Si-I, interstitial rhodium (Rh_i), charge -1, atom: Si with 4 Si at 2.31 to 2.41 Å and 1 Rh at 2.37 Å, 2.4 Å from the defect; PBEsol ΔSCF on r2SCAN geometries (remark: such values missed their lab check; one k-point can split like atoms by about 0.3 eV; the frozen core may make Si's shifts 10 to 20% too large); ΔEB(Si 2p) relative to the perfect crystal -0.44 eV
model 3 of the SiO2/Si(001) interface, Si atom (bonded to 3 O at 1.62 to 1.64 Å and 1 Si at 2.43 Å; 5.8 Å from the defect's centre; 1.4 Å into the amorphous SiO2 from the interface) at a regular Si-Si bond with added H (charge +1; 1.1 Å into the Si from the interface) in a stack; HSE06 ΔSCF (remark: atoms' shifts narrowly missed their lab check; one small model of the interface; the named bond stays whole, and another breaks; the frozen core made Si's shifts 12% too large in test molecules); Si 2p CLS vs. the same atom with the defect absent 0.22 eV